Calculated properties

RbIF6 (space group R-3m) / r²SCAN / average volume per atom 17.4 Å³ per atom
GeSb (space group Pmna) / N12 / average volume per atom 22.9 Å³ per atom
NbIr2 (space group C2/m) / GGA-PBEsol / average volume per atom 15.1 Å³ per atom
Cd6SnZn3S2Te8 (space group P1) / MACE-MPA-0 (machine-learned potential) / average volume per atom 32.9 Å³ per atom